non-crystalline InGaZnO₄, Ga atom (bonded to 4 O; 2.43 Å from the defect) at an O vacancy (charge +2; the missing O was bonded to 1 In, 1 Ga and 1 Zn; nearest metals In at 2.2 Å, Ga at 2.4 Å, Zn at 2.7 Å, Zn at 2.8 Å and In at 3.2 Å) by DFT-r2SCAN (remark: such values missed their lab check; a learned potential made the glass) => quadrupole coupling C_Q of ⁷¹Ga -20.6 MHz, field-gradient asymmetry η 0.73